Simulation summary

With r2SCAN+rVV10, we obtain for Fm-3m CaO(100) on Fm-3m MgO(100) a work of interfacial separation of 0.473 J m-2, a shortest distance across the interface of 2.21 Å and an interface dipole of -0.521 eV.
With r2SCAN+rVV10, we obtain for Pnma TcP3(100) on Pmc21 AlGaN2(010) [wurtzite (10-10)], fit 3 a work of interfacial separation of 1.57 J m-2, a shortest distance across the interface of 1.75 Å and an interface dipole of 0.642 eV.
Calculations on cubic ScHf6N8 (100) [Fm-3m] with DFT-r2SCAN yield a surface energy γ of 1.61 J m-2.
Calculations on Ti5Si3 (10-11) [P6_3/mcm]/Ca3BN3 (100) [P4/mmm] with r2SCAN+rVV10 (remark: this method failed a lab check: work of separation) yield a work of interfacial separation of 2.28 J m-2.